DFT results

Compound & Space group & Case & Method & Remark & γ$_{surf}$ [J/m^2] \\
\hline
YSc$_{2}$In$_{2}$N$_{5}$ & I4/mmm & (110) surface, 4.6 Å film & vdW-DF3-opt2 & doubtful: it includes the strain energy of another functional's geometry & 1.11 \\
Ba2Ag2Sn & C2/c & (010) surface, 9.4 Å film & r²SCAN & - & 0.70 \\
Co$_{3}$B & Pnma & (100) surface, 5.1 Å film & r²SCAN & - & 2.86 \\
AlGaSrSe₄ (100) & P4/nbm & 7.7 Å film & HSE06 & - & 0.19 \\